According to HSE06, the Li-Ca pair (Liᵢ–Ca(Ga)) in wurtzite GaN (space group P6₃mc, hexagonal) (charge +1, spin 1/2, about Cs symmetry, nucleus: Ga with 4 N at 1.92 to 1.96 Å, 1.96 Å from the atom with the most spin, mean of 2 alike) has a CQ(⁶⁹Ga) of 24.4 MHz, an EFG asymmetry parameter η of 0.46, a N↑ − N↓ in the atom's Voronoi cell of -0.009 electrons, a spin-up minus spin-down s occupation in the atom's PAW sphere of -0.005 electrons, an integrated p spin density inside the atomic PAW sphere of -0.012 electrons and a Nd↑ − Nd↓ in the atom's PAW sphere of 0.007 electrons. According to DD-PBE0 on HSE06 geometries, the S-Li pair (S(O)–Li(Ga)) in monoclinic Ga₂O₃ (charge -1, spin 1/2, on the Ga site with 4 O at a mean 1.84 Å and the O site with 3 Ga at a mean 1.91 Å, about Cs symmetry, nucleus: Ga with 4 O at 1.79 to 1.88 Å, 3.36 Å from the atom with the most spin, mean of 2 alike) (remark: this charge is never the stable one) has a CQ(⁶⁹Ga) of 23.1 MHz and a N↑ − N↓ in the atom's Voronoi cell of -0.001 electrons.